Computed values

1. PtAuBi3 in P21/m: HSE06 formation energy -0.2 eV/atom
2. SnGeO4 in Cmmm: PET-OMat-S+D3(BJ) (machine-learned potential) volume 11 Å³/atom
3. W7Ir in C2/m: SCAN+rVV10 density of states within about 0.2 eV of the Fermi level 0.672 states/eV per atom
4. AuCu4In in F-43m: r2SCAN+SOC formation energy 0.0 eV/atom
5. ScGa4AlN6 in P3m1: DD-RSH-CAM theoretical smallest direct gap 3.777 eV
6. Lu4Pd3PtBi4 in P-43m: HSE06 bulk modulus 91 GPa
7. SrAu2CuSn in I-4m2: PBEsol density of states within about 0.2 eV of the Fermi level 0.435 states/eV per atom, Drude plasma energy (mean over directions) 5.281 eV, Drude plasma energy (in the basal plane) 5.605 eV, Drude plasma energy (along c) 4.563 eV, resistivity times mean free path, ρλ (mean over directions) 13.93 10⁻¹⁶ Ω m², resistivity times mean free path, ρλ (in the basal plane) 12.44 10⁻¹⁶ Ω m²
8. Be4Se3O in P-43m, +2% strain applied along the [110] axis: PBEsol lowest optical phonon at the zone centre (negative if imaginary) 142.1 cm⁻¹, mean electronic relative permittivity 6.177, long-wavelength refractive index (mean over directions) 2.485